Simulation summary

Within HSE06 hybrid DFT, Hg3HfSe2Br6 (P21/c, No. 14) is found to have a theoretical minimum direct energy gap of 3.076 eV. BaZrP2 (P4/nmm, No. 129) was studied in SOGGA (remark: doubtful: it includes the strain energy of another functional's geometry), where its formation enthalpy equals -1.08 eV/atom.